Calculated properties

| crystal | system | theory | remark | infrared intensity per cell for polarization perpendicular to the surface [km/mol] |
|---|---|---|---|---|
| (101)-oriented alpha-cristobalite SiO2 with 4.9 Q3 Si-OH surface sites per nm² | band of the rock of CH3 bonded to Si (the highest in wavenumber of 3 such; 3 modes per cell) at the reacting site before the step O-SiMe3* + [AlMe2(OiPr)]2 → O-Al2Me3(OiPr)2* + SiMe4 (earlier: SiMe3(NMe2) binds at O-H and loses NMe2 as HNMe2), A_cell = 1.6 nm² | rev-vdW-DF2 | not checked against measurements | 20 |